First-principles data

We ran LDA on In3GaBNP4 (Cm) and found that its calculated band gap is 0.00 eV. We ran r2SCAN+D3(BJ) on tetragonal Ti2GeAsTe2 (P-4m2, tetragonal) and found that its near-Fermi-level density of states (DOS, window half-width ≈ 0.2 eV) is 0.341 states/eV per atom. When tetragonal HfZr2Zn3 (P4/mmm, tetragonal) is calculated with r²SCAN, the a is 3.305 angstrom, the cell length c is 9.943 angstrom, the ρ is 8.517 g/cc and the ⟨dNN⟩ is 2.854 angstrom. When Ta2Ru (P4/mmm) is calculated with r²SCAN, the room-temperature resistivity is 50.6 μΩ-cm. We ran MS2 on cubic MnFe2Si (Fm-3m, cubic) and found that its net magnetization is 0.75 μB/atom. As measured, MnFe2Si (Fm-3m) has a saturation moment per atom of 0.583 μB (L2_1). When tetragonal Cd2SnSe4 (I-42m, tetragonal) is calculated with r2SCAN50, the calculated band gap is 4.26 eV. When Na2GeBr2Cl2 (Cmmm) (+1% uniaxial strain along [010]) is calculated with rev-vdW-DF2, the energy relative to the unstrained structure is 0.295 meV/atom and the uniaxial stress (tension positive) is 0.345 GPa. When monoclinic Ga4AlPN3Sb (Cm, monoclinic) is calculated with r²SCAN, the ρ is 5.390 g/cc, the ⟨dNN⟩ is 2.065 angstrom, the a is 18.38 angstrom, the lattice parameter b is 3.463 angstrom, the cell length c is 5.031 angstrom and the cell angle beta (conventional cell) is 105.6 °. When orthorhombic Ga2BiAsO8 (Cmmm, orthorhombic) (with the lattice vectors of Ga2BiSbO8) is calculated with HSE06, the calculated band gap is 0.67 eV. We ran r²SCAN on triclinic MgCdSi2Sb3P (P1, triclinic) and found that its ρ is 4.426 g/cc, its ⟨dNN⟩ is 2.467 angstrom, its a is 6.139 angstrom, its lattice parameter b is 6.257 angstrom, its cell length c is 7.166 angstrom and its avg. distance from P to its 4 NNs is 2.429 angstrom. We ran TM on tetragonal In5GaS8 (I-4, tetragonal) (pressurized to 8 GPa) (remark: doubtful: it relaxed to a cell whose proportions differ from the given one's by over 8%) and found that its calculated band gap is 0.00 eV. When CaZrPt2Al (I-4m2) is calculated with HSE06, the near-Fermi-level density of states (DOS, window half-width ≈ 0.2 eV) is 0.600 states/eV per atom. We ran HSE06 on rhombohedral Co2NiSn2 (R3m, rhombohedral) and found that its E_form is 0.42 eV/atom. We ran PBEsol on Ca2MnN2 (C2/m) (remark: not the ground state) and found that its net magnetization is 0.20 μB/atom. When tetragonal Al4P3As (P-4m2, tetragonal) (under biaxial strain of -1% in the (001) plane) is calculated with PBEsol, the lowest optical phonon frequency at Γ (imaginary shown as negative) is 90.90 cm^-1. When double antiperovskite Na6OSI2 is calculated with PBEsol, the static dielectric constant is 10.7. We ran HSE06 on rhombohedral PdPbF6 (R-3, rhombohedral) (under biaxial strain of -1% in the (0001) plane) (remark: doubtful: it relaxed to a cell whose proportions differ from the given one's by over 8%) and found that its calculated minimum direct band gap is 3.698 eV, its energy relative to the unstrained structure is 0.074 meV/atom and its direction-averaged in-plane stress σip (positive for tension) is -0.064 GPa. When orthorhombic Nb5Ag (Cmmm, orthorhombic) (with the lattice vectors of Nb5Cu) is calculated with r²SCAN, the near-Fermi-level density of states (DOS, window half-width ≈ 0.2 eV) is 0.893 states/eV per atom. When rhombohedral K2Rb2SeTe (R3m, rhombohedral) is calculated with HSE06, the calculated band gap is 2.65 eV. We ran LDA on trigonal LiCdSBr (P3m1, trigonal) and found that its V/N is 23.9 A^3/atom. When tetragonal InAl4N3As2 (I-4m2, tetragonal) is calculated with LDA, the lowest optical phonon frequency at Γ (imaginary shown as negative) is 29.01 cm^-1. We ran r²SCAN on tetragonal NaMg2AlS4 (I-42m, tetragonal) (biaxially strained by +2.4% in the (100) plane, cell otherwise fixed) and found that its ⟨dNN⟩ is 2.393 angstrom, its minimum distance from Mg to its nearest neighbors is 2.501 angstrom and its maximum first-shell Mg–neighbour separation r_max is 2.511 angstrom. We ran SevenNet-l3i5+D3(BJ) (machine-learned potential) on tetragonal AgH2N (P-421m, tetragonal) (remark: without LO-TO splitting) and found that its highest Γ-point phonon frequency is 3447 cm^-1. We ran PBEsol on Hf2SnVO8 (Cmm2) (remark: without LO-TO splitting) and found that its highest Γ-point phonon frequency is 778 cm^-1.